Compound & Symmetry & System & Method & Remark & Result \\
\hline
MgRhPdZn & F-43m & - & GGA-PBEsol & - & wavenumber of the lowest-lying optical phonon at the Brillouin zone centre (negative if imaginary) 161.0 cm⁻¹ \\
rocksalt gallium nitride & Fm-3m, #225 & Hf on the Ga site, 1 in 27 & HSE & doubtful: it includes the strain energy of another functional's geometry & substitution energy E_sub -2.77 eV \\
cesium thallium arsenide Cs2TlAs & Amm2, #38 & (0 1 0) facet, 11.2 Å film & HSE & - & surface formation energy 0.22 J/m2 \\
SrCuTeO6 & P312, #149 & neutral Li interstitial, 27-atom cell, from the pure elements & r²SCAN & - & E_f -4.13 eV \\
tantalum palladium selenide Ta2PdSe6 & C2/m, #12 & S on the Se site (site 2 of 3), 1 in 18 & rev-vdW-DF2 & doubtful: it includes the strain energy of another functional's geometry & substitution energy E_sub -0.59 eV \\
Fe-Co compound Fe2Co & P-3m1, #164 & (10-10) facet, 3.4 Å film & EAM (force field) & - & surface formation energy 1.99 J/m2 \\
lithium lutetium bromide Li3LuBr6 & C2, #5 & neutral Li monovacancy (site 3 of 3), 30-atom cell, from the pure elements & GGA-PBEsol & - & E_f 4.05 eV \\
TiRu2Ni3Al4 & - & (110) film, about 8 Å thick & DFT-LDA & - & work function Φ 4.86 eV \\
Y8Sb3Te4 & C2/m & - & HSEsol & - & density of states within about 0.4 eV of the Fermi energy 0.377 states/eV per atom \\
Sc-Zn-Ga compound ScZnGa5 & P4/mmm, #123 & neutral B interstitial, 28-atom cell, from the pure elements & GGA-PBEsol & doubtful: two programs disagree under PBEsol & E_f 1.17 eV \\
Pd-Zn-In compound Pd8ZnIn2 & C2/m, #12 & (1 1 0) facet, 3.9 Å film & HSE & doubtful: it includes the strain energy of another functional's geometry & surface formation energy 1.44 J/m2 \\
W-Ru-Ir compound W5RuIr4 & P4/mmm, #123 & (1 0 1) facet, 10.9 Å film & r²SCAN & - & average distance from each atom to its closest neighbor 2.641 angstrom; slab thickness between the outermost nuclei 10.09 angstrom; minimum distance between any two atoms 2.537 angstrom \\